DFT-r2SCAN run on L10 PtCo, As-for-Pt substitution, 1 out of 16 finished: lattice constant a = 2.666 Å, lattice constant c = 3.776 Å, mean distance from the doped site to its 12 nearest neighbours = 2.680 Å, change in volume per atom = 0.525 %
DFT-r2SCAN run on Sn3O4 (Pbam, orthorhombic) finished: lattice constant a = 7.691 Å, lattice constant b = 9.304 Å, lattice constant c = 3.235 Å
DFT-r2SCAN run on InRh2Si (P4/mmm, tetragonal), Ag-for-In substitution, 1 out of 8 finished: lattice constant a = 2.889 Å, lattice constant c = 6.982 Å, mean distance from the doped site to its 12 nearest neighbours = 2.895 Å, change in volume per atom = -0.587 %
DFT-r2SCAN run on SnZnCu2S4 (I-4, tetragonal), Se-for-Zn substitution, 1 out of 4 finished: lattice constant a = 5.446 Å, lattice constant c = 10.91 Å, mean distance from the doped site to its 4 nearest neighbours = 2.617 Å, change in volume per atom = 1.979 %
DFT-r2SCAN run on SnGeSe2 (P3m1) finished: lattice constant a = 4.060 Å, lattice constant c = 21.69 Å
DFT-r2SCAN run on InPd2Pt (P4/mmm, tetragonal) finished: lattice constant a = 4.039 Å, lattice constant c = 3.950 Å
DFT-r2SCAN run on Sr2AgGa4Ge3 (C222), Si substituting for Ga (site 2 of 3), 1 in 12 finished: lattice constant a = 6.495 Å, lattice constant b = 6.541 Å, lattice constant c = 10.21 Å, mean distance from the doped site to its 4 nearest neighbours = 2.563 Å, change in volume per atom = -0.300 %
DFT-HSE06 run on Zn12Hg4SeS15 (Cm, monoclinic) finished: lattice constant a = 12.90 Å, lattice constant b = 15.66 Å, lattice constant c = 9.384 Å
DFT-PBEsol run on Y5Co2Si (Fmmm) finished: lattice constant a = 10.35 Å, lattice constant b = 10.36 Å, lattice constant c = 13.16 Å
DFT-r2SCAN run on AuNb3 (P4/mmm, tetragonal) finished: lattice constant a = 3.378 Å, lattice constant c = 6.253 Å, density = 11.07 g/cm³, mean distance to the nearest neighbour = 2.834 Å, shortest distance between two atoms = 2.812 Å
DFT-PBEsol run on CoFe5 (P4/mmm, tetragonal), Cu-for-Co substitution, 1 out of 4 finished: lattice constant a = 2.800 Å, lattice constant c = 8.421 Å, mean distance from the doped site to its 8 nearest neighbours = 2.439 Å, change in volume per atom = 0.075 %
DFT-r2SCAN run on ZnGeAs2 (Ama2, orthorhombic) finished: lattice constant a = 8.039 Å, lattice constant b = 8.010 Å, lattice constant c = 11.27 Å, density = 5.270 g/cm³, mean distance to the nearest neighbour = 2.423 Å, mean distance from Ge to its 4 nearest neighbours = 2.473 Å; vs experiment: ZnGeAs2 (chalcopyrite, I-42d): density 5.32 g/cm³
DFT-r2SCAN run on Al2NiO4 (Fd-3m, cubic), Co-for-Ni substitution, x_Co = 25% finished: lattice constant a = 8.082 Å, mean distance from the doped site to its 4 nearest neighbours = 1.959 Å, change in volume per atom = 0.577 %
DFT-PBEsol run on RuWV, (100) thin film, ≈8-Å-thick layer finished: lattice constant a = 3.029 Å, lattice constant b = 9.198 Å, mean distance to the nearest neighbour = 2.465 Å, height between the outermost atoms = 5.928 Å
DFT-r2SCAN run on cubic perovskite TiSrO3, Zr-for-Sr substitution, x_Zr = 25% (remark: doubtful: the cells may differ in a second way, such as a distortion that only some of them made, so their differences needn't come from the stated change) finished: lattice constant a = 3.886 Å, mean distance from the doped site to its 12 nearest neighbours = 2.550 Å, change in volume per atom = -1.602 %
r²SCAN+rVV10 run on γ-InSe finished: lattice constant a = 4.023 Å, lattice constant c = 25.25 Å; vs experiment: a = 4.002, c = 24.961 Å (γ, single crystal)